compound; system; method; remark; segregation energy from its most stable site in bulk Cu (negative if bound) (most stable site) [eV]
fcc Cu Σ5 (210)[001] symmetric tilt grain boundary with H segregant; solute coverage 1.17 atoms/nm²; DFT (PBEsol); the same calculation in r2SCAN missed its lab check; -0.26